Calculated properties

| crystal | symmetry | system | theory | remark | result |
|---|---|---|---|---|---|
| gas-phase dissociative electron attachment e⁻ + Co(CO)(NO)(CNMe) → Co(CO)(CNMe) + NO⁻ | - | CNMe: methyl isocyanide | B2GP-PLYP-D3(BJ)//ωB97X-D3(BJ) | not checked against measurements; the double hybrid and the other functionals disagree; spin-contaminated | thermochemical threshold energy at 0 K 0.55 eV |
| amorphous SiO2 surface with an OH density of 4.1 nm⁻² | - | reaction O-H* + Zr(NMe2)4 → O-Zr(NMe2)3* + HNMe2 (with further changes of bonds; Zr(NMe2)4 = tetrakis(dimethylamido)zirconium), 1.45 nm² cell, gas at 10 Pa | transition-state theory on rev-vdW-DF2//r2SCAN+rVV10 | this method missed its lab check on sticking probabilities; an upper limit; no saddle was found; one patch of a glass that a learned potential made; the slab has a lower form | log10 of the reaction probability per collision (250 °C) 0.0 |
| P impurity at the Σ9 (114)[1-10] symmetric tilt grain boundary in body-centered cubic Mo | - | one solute atom per 0.84 nm² | r2SCAN meta-GGA | only its sign was checked against measurements | Rice-Wang change in the work of separation per solute atom (negative if embrittling) (solute at its most stable site on either fracture surface) -1.06 eV; change in the work of separation per area (solute at its most stable site on either fracture surface) -0.20 J/m² |
| CH3C(CH)OH(ads) → CH3C(CH)O(ads) + H(ads) on Al-terminated RuAl(100) | - | - | RPBE//rev-vdW-DF2 | - | activation barrier from the adsorbed reactant 0.47 eV |
| InGaZnO4 (amorphous, low density, 5.53 g/cm³) | - | In atom (neighbours O at 2.06, 2.19, 2.24 and 2.32 Å; H at 1.73 Å; nearest metal Zn at 2.94 Å; 1.73 Å from the defect) at an O vacancy holding one H (charge +1; as H on metal; the missing O was bonded to 3 Ga and 1 Zn; nearest metals Ga at 2.1 Å, Zn at 2.2 Å, Ga at 2.4 Å, Ga at 2.5 Å and Ga at 3.1 Å) | LAK on r2SCAN geometries | such values missed their lab check, which had only other elements; a learned potential made the glass; the structure isn't a minimum in HSE06 | quadrupole coupling C_Q of ¹¹⁵In -314 MHz; field-gradient asymmetry η 0.61 |
| Mn substituting for Si at the coincidence interface of C54 TiSi2(001) with Si-terminated 3C-SiC(111) | - | one solute atom per 0.59 nm², matched at 3:7 surface cells, rotated by 10.7°, SiC strained by 1.6% and 1%, with a the shortest axis and c the longest | r2SCAN meta-GGA | not checked against measurements; an idealized interface, with no sites tried inside the SiC | segregation energy from a substitutional site in bulk TiSi2 (negative if bound) (most stable site) -2.18 eV |
| hydroxylated m-HfO2(-111) surface (OH coverage: 2.3 nm⁻² terminal, 2.3 nm⁻² bridging) | - | band of the O-H stretch of OH bonded to Hf (one mode per cell) at the reacting site after the step (O)2HfCl2* + H2O → (O)2HfCl(OH)* + HCl (earlier: HfCl4 binds at O-H and loses Cl as HCl, then the grafted group loses Cl as HCl to another O-H), 1.3 nm² cell | r2SCAN+rVV10 | the product may have lower forms | mean length of the stretching bonds 0.962 Å; Cartesian force constant between the bond's two atoms (along the bond) 49.6 eV/Å² |
| TiSi2 (titanium disilicide) | Fddd | vacancy-mediated migration of rhodium, on Ti's site, paired with a vacancy of Ti, axes a < b < c | RPBE on r2SCAN geometries | not checked against measurements | solute-vacancy binding energy (positive if they attract) 0.41 eV |
| reaction Rh(Me-amd)* → Rh* + Me-amd* on Rh(111) | - | Me-amd: N,N'-dimethylacetamidinate | r2SCAN+rVV10//rev-vdW-DF2 | this method puts whole depositions too far uphill; the slab's lower magnetic state isn't used | reaction energy (each species adsorbed separately) 0.08 eV |
| amorphous In2O3 capped with amorphous HfO2 | - | mean line of the regular Hf atoms inside the amorphous HfO2 in a stack | PBEsol on HSE06 geometries | one small model of the interface; the frozen core made Hf's shifts 21% too large in test molecules | standard deviation over atoms of the initial-state Hf 4f shift 0.19 eV |
| one Zr adatom on free-standing monolayer 1H-MoS2 with a pore made by emptying the three S columns around one ring | - | - | RPBE on r2SCAN+rVV10 geometries | not checked against measurements; assumes that the spin changes freely; leaving the opening costs more | barrier to pass through the sheet from where it lands 2.78 eV |
| the reaction Ru(C6H6)(chd)* → Ru(C6H6)* + chd* on Ru(0001) precovered with 10.1 H per nm² | - | 1.59 nm² cell, chd: 1,3-cyclohexadiene | optB88-vdW//rev-vdW-DF2 | the same calculation in rev-vdW-DF2 missed its lab check on clean surfaces' barriers; the search may have missed a lower arrangement of the layer; only an estimate, as no saddle converged | activation barrier from the adsorbed reactant 5.13 eV; energy of the transition state relative to the gas-phase reactant 3.77 eV |
| a-Ta2N | - | melt-quenched | DFT (PBEsol) | a learned potential made the glass | density 15.0 g/cm³; volume change from the P-3m1 crystal with as many atoms (uncertain by 0.5 points or more) 5.1 % |
| OH-terminated a-WO3 (4.1 OH/nm²) as a model for tungsten native oxide | - | reaction C3H9Si* + H2 → C3H10Si + H* at a full inhibitor layer of (dimethylamino)trimethylsilane (bound by SiMe3(NMe2) + H* → SiC3H9* + C2H7N; 2.7 per nm²), 1.46 nm² cell, gas at 10 Pa | transition-state theory on optB88-vdW//r2SCAN+rVV10 | r2SCAN+rVV10 missed its lab check on layers' densities and losses; one patch of a glass that a learned potential made | log10 of the rate constant of desorption of the gaseous product in s⁻¹ (250 °C) 11.9 |
| polar o-Hf0.5Zr0.5O2 co-doped with cation-site Gd (6.25%) and anion-site F (3.12%) | - | stress-free, one quasi-random Hf15Zr15Gd2O62F2 cell, uniform polarization reversal with oxygen crossing the cation planes, through Pbcm | DFT (PBEsol) | the same calculation in r2SCAN+rVV10 missed its lab check; real films switch at far lower fields | intrinsic coercive field from the path's steepest slope (forward) 15.7 MV/cm; intrinsic coercive field from the path's steepest slope (backward) 15.7 MV/cm |
| wurtzite AlN with Ge replacing Al at the 180° domain wall on (10-10) | - | the zigzag inversion boundary IDB*, charge +1, one defect per 93 Å² of wall, wall moving held flat | LDA on r2SCAN+rVV10 geometries | not checked against measurements | barrier for the same area of wall without the defect 2.976 eV |